Computed values

[r2SCAN] hexagonal FeGa2Al6 intermetallic [#189]: V_zz(Fe) = 4.09 ×10²¹ V/m², Fe-site field-gradient asymmetry parameter = 0.01, V_zz(Ga) = 7.33 ×10²¹ V/m², Ga-site field-gradient asymmetry parameter = 0.00, Ga quadrupolar coupling magnitude = 30.3 MHz, highest nuclear quadrupole resonance frequency of gallium = 15.1 MHz